{"compound": "trigonal ordered Ga2.5Al1.5N3As", "space_group": "P3m1", "method": "r2SCAN-L", "DOS near EF (about ±0.4 eV) [states/eV per atom]": 0.115}
{"compound": "trigonal ordered Hg0.125Zn0.875Te", "space_group": "P3m1", "method": "TASK", "calculated bandgap [eV]": 1.52}
{"compound": "hexagonal PdGaO2", "space_group": "P63/mmc", "method": "r²SCAN", "DOS near EF (about ±0.2 eV) [states/eV per atom]": 0.113}
{"compound": "tetragonal TaNb2Mo5", "space_group": "I4/mmm", "system": "-1.5% biaxial strain parallel to (001)", "method": "MS0", "V/N [Å3/atom]": 15.9}